DFT results

With r²SCAN, we obtain for the Sn<sub>2</sub>ZrO<sub>6</sub> (2-1-12) surface [#162] a surface formation energy of 1.36 J m-2.
Calculations on a (104)-oriented surface of Fe2Si2Sm [I4/mmm] with r²SCAN yield a surface formation energy of 1.68 J m-2.
Calculations on the Al<sub>2</sub>CuPN<sub>4</sub> (102) surface [#121] with r²SCAN yield a surface formation energy of 2.44 J m-2.
With r2SCAN+rVV10, we obtain for the BiSn<sub>2</sub>Ba (11-20) surface [#166] a surface formation energy of 0.59 J m-2.
Calculations on the (001) surface of Nd2Sc13Hf15N30 [C2/m] with r²SCAN yield a surface formation energy of 2.62 J m-2.
With r²SCAN, we obtain for the Ga<sub>12</sub>Mn<sub>5</sub> (111) surface [#38] a surface formation energy of 0.90 J m-2.
With r²SCAN, we obtain for the (01-12) surface of Zn3Al3O8 [R-3m] a surface formation energy of 1.34 J m-2.
With r²SCAN, we obtain for the MoPt2-type Pt<sub>2</sub>V (101) surface [#71] a surface formation energy of 2.06 J m-2.
With r²SCAN, we obtain for the Al<sub>2</sub>MgGeAs<sub>4</sub> (110) surface [#121] a surface formation energy of 0.77 J m-2.
Calculations on the ordered BiSe<sub>0.5</sub>S<sub>1.5</sub> (130) surface [#36] with r2SCAN+rVV10 yield a surface formation energy of 0.49 J m-2.
With r²SCAN, we obtain for the Ag<sub>35</sub>Th (20-21) surface [#187] a surface formation energy of 0.95 J m-2.
With r²SCAN, we obtain for the RuHf<sub>16</sub>Zn<sub>15</sub>O<sub>48</sub> (111) surface [#1] (remark: perhaps lowered by a distortion) a surface formation energy of 1.64 J m-2.
Calculations on the Sc<sub>3</sub>TeS (10-1) surface [#11] with r²SCAN yield a surface formation energy of 0.82 J m-2.
With r²SCAN, we obtain for the (13-3) surface of YSc2Ge6SbTe12 [C2/m] a surface formation energy of 0.29 J m-2.
Calculations on a (111) slab of PrAlO<sub>3</sub> (praseodymium orthoaluminate) [#57] with r²SCAN yield a surface formation energy of 0.76 J m-2.
With r2SCAN+rVV10, we obtain for the (001) surface of SiCl2 [Pnma] a surface formation energy of 0.08 J m-2.
With r²SCAN, we obtain for the SnHf<sub>3</sub>N<sub>2</sub> (10-10) surface [#194] a surface formation energy of 1.59 J m-2.
Calculations on the (210) surface of VSe2 [Pnnm] with r2SCAN+rVV10 yield a surface formation energy of 0.79 J m-2.
Calculations on the double perovskite TaHoEu<sub>2</sub>O<sub>6</sub> (010) surface with r²SCAN yield a surface formation energy of 1.32 J m-2.
Calculations on the Al<sub>4</sub>Cu<sub>3</sub>BiO<sub>12</sub> (301) surface [#204] with r²SCAN (remark: may be polar) yield a surface formation energy of 1.48 J m-2.
With r²SCAN, we obtain for the Al<sub>3</sub>Ir<sub>8</sub>Fe<sub>3</sub>Li<sub>2</sub> (210) surface [#221] a surface formation energy of 2.69 J m-2.
With r²SCAN, we obtain for the Cu<sub>2</sub>AgSe<sub>2</sub> (001) surface [#113] a surface formation energy of 0.31 J m-2.
Calculations on the PbCs (112) surface [#142] with r2SCAN+rVV10 (remark: may be polar) yield a surface formation energy of 0.30 J m-2.
Calculations on the IrZr<sub>2</sub> (332) surface [#140] with r²SCAN yield a surface formation energy of 1.94 J m-2.